Calculated properties

At the r2SCAN level, ScZr3Zn8 (R3m) shows a Sc 3d projected DOS at the Fermi level (states/eV per Sc atom) of 0.69, a Zr 4d projected DOS at the Fermi level (states/eV per Zr atom) of 0.69 and a Zn 3d projected DOS at the Fermi level (states/eV per Zn atom) of 0.010.